DFT results

MgLiVO4 [Cmcm], at 10 GPa | HSE06 | wavenumber of the lowest-lying optical phonon at the Brillouin zone centre (negative if imaginary) 112.5 cm^-1
MgHg3O4 [P-43m] | PBEsol | wavenumber of the lowest-lying optical phonon at the Brillouin zone centre (negative if imaginary) 27.22 cm^-1
Zr3C2N [P-3m1, No. 164] | HSE06 | wavenumber of the lowest-lying optical phonon at the Brillouin zone centre (negative if imaginary) 141.3 cm^-1
HP-Bi2O3 [P31c] | PBEsol | wavenumber of the lowest-lying optical phonon at the Brillouin zone centre (negative if imaginary) 41.97 cm^-1 | mean high-frequency relative permittivity 7.755 | long-wavelength refractive index n_∞ averaged over polarisation directions 2.785 | extraordinary minus ordinary refractive index 0.013 [experiment: Bi2O3 (cubic): refractive index 2.42 (at 589 nm)]
Al4PAs2Sb [R3m] | PET-MAD-S 1.6 (machine-learned potential) | wavenumber of the lowest-lying optical phonon at the Brillouin zone centre (negative if imaginary) 51.50 cm^-1 | κ_l,avg (300 K) 30.73 W/mK | lattice thermal conductivity κ_⊥ (normal to c) at room temperature 38.04 W/mK | isotropic average of the lattice thermal conductivity tensor at room temperature in the absence of isotopic disorder 30.98 W/mK
CsAuF6 (cesium hexafluoroaurate(V)) [R-3m, No. 166] | PET-MAD-S 1.6 (machine-learned potential) | wavenumber of the lowest-lying optical phonon at the Brillouin zone centre (negative if imaginary) -56.72 cm^-1
Al2Ga2As3Sb [Cmm2, No. 35], +1% uniaxial strain along [010] | HSE06 | wavenumber of the lowest-lying optical phonon at the Brillouin zone centre (negative if imaginary) 73.37 cm^-1
Pt2Ti [I4/mmm, No. 139] | PET-OMat-S (machine-learned potential) | wavenumber of the lowest-lying optical phonon at the Brillouin zone centre (negative if imaginary) 89.09 cm^-1
Al3IrCa [I4mm, No. 107] | PBEsol | wavenumber of the lowest-lying optical phonon at the Brillouin zone centre (negative if imaginary) 110.2 cm^-1 | ab-plane electron-phonon resistivity at room temperature 20.84 micro-ohm cm | phonon contribution to the c-axis resistivity at room temperature 27.45 micro-ohm cm | λ_ep 0.648 | mean free path l_e of conduction electrons at room temperature 5.298 nm
PbCaSeO6 [P312, No. 149] | HSE06 | wavenumber of the lowest-lying optical phonon at the Brillouin zone centre (negative if imaginary) 85.86 cm^-1
MgBa2S2Br2 [I4/mmm, No. 139], +1% biaxial strain in the (100) plane | r2SCAN | wavenumber of the lowest-lying optical phonon at the Brillouin zone centre (negative if imaginary) 50.82 cm^-1 | mean high-frequency relative permittivity 3.926 | long-wavelength refractive index n_∞ averaged over polarisation directions 1.981
NiSi2 [Fm-3m], -0.75% biaxial strain in the (110) plane | HSE06 | wavenumber of the lowest-lying optical phonon at the Brillouin zone centre (negative if imaginary) 309.3 cm^-1
high-pressure clinoenstatite (magnesium metasilicate) [C2/c, No. 15], -1.5% biaxial strain in the (001) plane | PBEsol | wavenumber of the lowest-lying optical phonon at the Brillouin zone centre (negative if imaginary) 160.3 cm^-1
Cd2Pd [P-3m1, No. 164] | LDA | wavenumber of the lowest-lying optical phonon at the Brillouin zone centre (negative if imaginary) 64.23 cm^-1
Sb4Se3 [R-3m, No. 166], at 2 GPa | r2SCAN+D3(BJ) | wavenumber of the lowest-lying optical phonon at the Brillouin zone centre (negative if imaginary) 34.65 cm^-1
chalcopyrite copper indium ditelluride | PBEsol | wavenumber of the lowest-lying optical phonon at the Brillouin zone centre (negative if imaginary) 48.09 cm^-1
ZrCdAg2S4 [I-42m, No. 121], -0.5% biaxial strain in the (100) plane | r2SCAN | wavenumber of the lowest-lying optical phonon at the Brillouin zone centre (negative if imaginary) 36.07 cm^-1
KNa2Sb [R3m] | PBEsol | wavenumber of the lowest-lying optical phonon at the Brillouin zone centre (negative if imaginary) 71.91 cm^-1
Cs2NaTlF6 [Fm-3m] | B3LYP | wavenumber of the lowest-lying optical phonon at the Brillouin zone centre (negative if imaginary) 66.06 cm^-1
H2InBr5 [P1] | r2SCAN+D3(BJ) | wavenumber of the lowest-lying optical phonon at the Brillouin zone centre (negative if imaginary) 23.59 cm^-1
HfZnN2 [I-42d, No. 122], +2.4% biaxial strain in the (001) plane | r2SCAN | wavenumber of the lowest-lying optical phonon at the Brillouin zone centre (negative if imaginary) 143.6 cm^-1 | mean high-frequency relative permittivity 6.231 | long-wavelength refractive index n_∞ averaged over polarisation directions 2.496 | extraordinary minus ordinary refractive index 0.004
Bi4Sb2S3 [P-3m1], +1.5% biaxial strain in the (0001) plane | rVV10 | wavenumber of the lowest-lying optical phonon at the Brillouin zone centre (negative if imaginary) -67.87 cm^-1
MgAgCuIn [F-43m] | PET-MAD-S 1.6 (machine-learned potential) | wavenumber of the lowest-lying optical phonon at the Brillouin zone centre (negative if imaginary) 82.50 cm^-1
AlInTiY [P4mm, No. 99] | HSE06 (remark: not the ground state) | wavenumber of the lowest-lying optical phonon at the Brillouin zone centre (negative if imaginary) 116.7 cm^-1
ZnIr2Zr [P4/mmm, No. 123], -1.5% biaxial strain in the (110) plane | PBEsol | wavenumber of the lowest-lying optical phonon at the Brillouin zone centre (negative if imaginary) 129.7 cm^-1
RbKO2 [C2/c] | HSE06 | wavenumber of the lowest-lying optical phonon at the Brillouin zone centre (negative if imaginary) 62.13 cm^-1
NbLi3Se2Te2 [Cmm2, No. 35] | r2SCAN | wavenumber of the lowest-lying optical phonon at the Brillouin zone centre (negative if imaginary) 40.31 cm^-1
CaCdZn2Te4 [P-4m2] | PET-OMat-S (machine-learned potential) | wavenumber of the lowest-lying optical phonon at the Brillouin zone centre (negative if imaginary) 24.73 cm^-1
ordered In0.5Ga1.5O3 [R-3, No. 148] | r2SCAN | wavenumber of the lowest-lying optical phonon at the Brillouin zone centre (negative if imaginary) 110.8 cm^-1 | κ_l,avg (300 K) 5.698 W/mK | lattice thermal conductivity κ_⊥ (normal to c) at room temperature 6.154 W/mK | isotropic average of the lattice thermal conductivity tensor at room temperature in the absence of isotopic disorder 5.708 W/mK
HgGaS2 [I4/mcm], on the lattice of InGaS2 | r2SCAN | wavenumber of the lowest-lying optical phonon at the Brillouin zone centre (negative if imaginary) -189.3 cm^-1
PtHfS2Se2 [P-3m1, No. 164] | optB88-vdW | wavenumber of the lowest-lying optical phonon at the Brillouin zone centre (negative if imaginary) 33.14 cm^-1
AgCuGa [P-6m2] | PBEsol | wavenumber of the lowest-lying optical phonon at the Brillouin zone centre (negative if imaginary) 37.09 cm^-1